r2SCAN, harmonic run on tetragonal Li4ThGe2 [#136] finished: max. phonon frequency at q = 0 (r2SCAN, without NAC) = 439 1/cm, frequency of the lowest-lying optic mode at the Brillouin-zone centre (r²SCAN, imaginary taken as negative) = 62 1/cm, maximum phonon wavenumber at the r2SCAN level = 445 1/cm, softest cell-doubling zone-boundary phonon in r2SCAN (imaginary frequencies given as negative) = 25 1/cm
r2SCAN, harmonic run on Na3InF6 [P21/c] finished: max. phonon frequency at q = 0 (r2SCAN, without NAC) = 499 1/cm, frequency of the leading phonon instability in r²SCAN (negative, 0 if no mode is unstable) = -42 1/cm, frequency of the lowest-lying optic mode at the Brillouin-zone centre (r²SCAN, imaginary taken as negative) = -15 1/cm, maximum phonon wavenumber at the r2SCAN level = 530 1/cm, softest cell-doubling zone-boundary phonon in r2SCAN (imaginary frequencies given as negative) = -42 1/cm
r2SCAN, harmonic run on tetragonal Li4LaGe2 [#136] finished: max. phonon frequency at q = 0 (r2SCAN, without NAC) = 408 1/cm, frequency of the lowest-lying optic mode at the Brillouin-zone centre (r²SCAN, imaginary taken as negative) = 63 1/cm, maximum phonon wavenumber at the r2SCAN level = 418 1/cm, softest cell-doubling zone-boundary phonon in r2SCAN (imaginary frequencies given as negative) = 16 1/cm
r2SCAN, harmonic run on tetragonal Ti5Te4 [#87] finished: max. phonon frequency at q = 0 (r2SCAN, without NAC) = 275 1/cm, frequency of the leading phonon instability in r²SCAN (negative, 0 if no mode is unstable) = -13 1/cm, frequency of the lowest-lying optic mode at the Brillouin-zone centre (r²SCAN, imaginary taken as negative) = 75 1/cm, maximum phonon wavenumber at the r2SCAN level = 276 1/cm, softest cell-doubling zone-boundary phonon in r2SCAN (imaginary frequencies given as negative) = -13 1/cm
r2SCAN, harmonic run on trigonal Ni3AlO6 [#164] finished: max. phonon frequency at q = 0 (r2SCAN, without NAC) = 795 1/cm, frequency of the leading phonon instability in r²SCAN (negative, 0 if no mode is unstable) = -210 1/cm, frequency of the lowest-lying optic mode at the Brillouin-zone centre (r²SCAN, imaginary taken as negative) = -149 1/cm, maximum phonon wavenumber at the r2SCAN level = 801 1/cm, softest cell-doubling zone-boundary phonon in r2SCAN (imaginary frequencies given as negative) = -210 1/cm